Simulation summary

Task: estimate the DFT-PBEsol result for Ba2MgB2S6 (C2/m).
Answer: effective mass of electrons 0.65 m₀

Q: What does DFT (LDA) give for Na2ScBiS4 (P2/m) (remark: doubtful)?
A: The effective mass of electrons is 0.80 m₀.

Q: What does DFT (r2SCAN) give for Mg3Zn3SnO8 (C2/m)?
A: The effective mass of electrons is 0.28 m₀.

Task: estimate the r2SCAN+SOC result for AgBr₄Li₃ (I-42m).
Answer: effective mass of electrons 0.39 m₀

Task: estimate the DFT-PBEsol result for Hg₂Mg₂S₅Zn (I-4m2).
Answer: effective mass of electrons 0.14 m₀

Q: What does r2SCAN+D3(BJ) give for AsBi₂ScSe₄Te₂ (Cm)?
A: The effective mass of electrons is 0.31 m₀.

Q: What does MS2 give for Ag₃Se₂TaTe₂ (Cmm2)?
A: The effective mass of electrons is 0.99 m₀.

Task: estimate the MVS result for Ba₂CaGeTe₄ (P2/m) (remark: doubtful).
Answer: effective mass of electrons 0.43 m₀

Task: estimate the DFT (LDA) result for Rb2HgGeSe4 (I-4).
Answer: effective mass of electrons 0.24 m₀

Task: estimate the hybrid DFT (HSE06) result for CuHg₂InS₃Te (P1).
Answer: effective mass of electrons 0.08 m₀

Q: What does MS0 give for Cs2SrMgBr6 (Fm-3m)?
A: The effective mass of electrons is 0.33 m₀.

Task: estimate the GAM result for BiCuHfS4 (Imma).
Answer: effective mass of electrons 0.41 m₀

Q: What does TASK give for Mg3BN3 (P63/m)?
A: The effective mass of electrons is 0.34 m₀.

Task: estimate the DFT-PBEsol result for Hg₂MgS₄Zn (I-42m).
Answer: effective mass of electrons 0.11 m₀

Q: What does DFT-PBEsol give for Sr2SbCl (R-3m) (remark: doubtful)?
A: The effective mass of electrons is 0.39 m₀.

Task: estimate the r2SCAN+D3(BJ)+SOC result for Cd₂HgSSe₂TeZn (Pm).
Answer: effective mass of electrons 0.07 m₀